Calculations on AlMoO4 (space group C2/m, #12) with G0W0@r2SCAN yield a one-shot GW gap Eg to which the spectrum is adjusted of 2.30 eV and a computed electronic energy gap Eg in the G0W0 approximation of 2.30 eV.

Calculations on Zr4O7(O2) (space group P1, #1) with G0W0@r2SCAN yield a one-shot GW gap Eg to which the spectrum is adjusted of 5.45 eV and a computed electronic energy gap Eg in the G0W0 approximation of 5.45 eV.

With G0W0@r2SCAN, we obtain for NaGaAs4 (space group Pnma, #62) (gap: G0W0, wavelength: 589, thickness: 30) a one-shot GW gap Eg to which the spectrum is adjusted of 1.05 eV and a computed electronic energy gap Eg in the G0W0 approximation of 1.05 eV.